Computed values

- Ta2TcB2 (Pmmn, orthorhombic), (001) facet: DFT-r2SCAN adsorption energy of whole N2 in r2SCAN -1.85 eV
- HfTi3GeSi7 (P-1), (001) surface: DFT-r2SCAN adsorption energy of whole N2 in r2SCAN -0.74 eV
- NbCoSi (Pnma), (210) surface: DFT-r2SCAN adsorption energy of whole N2 in r2SCAN -1.06 eV
- LuThSi2 (C2/c, monoclinic), (001) facet: DFT-r2SCAN adsorption energy of whole N2 in r2SCAN -1.11 eV
- Li24MgZn7P4 (P3m1, trigonal), (0001) facet: DFT-r2SCAN adsorption energy of whole N2 in r2SCAN -0.80 eV
- Sr2Ir5Ga2 (R-3m, rhombohedral), (0001) facet: DFT-r2SCAN adsorption energy of whole N2 in r2SCAN -1.68 eV
- HfNi12Zn3 (Im-3m), (111) surface: DFT-r2SCAN adsorption energy of whole N2 in r2SCAN -0.87 eV
- FeBe2 (P3m1), (0001) surface: DFT-r2SCAN adsorption energy of whole N2 in r2SCAN -0.72 eV